DFT results

N1 O2 Ti1 Y1 (space group I2_12_12_1), As at the N position, 1 out of 8 by PET-OMat-S (machine-learned potential) => substitutional energy 4.17 eV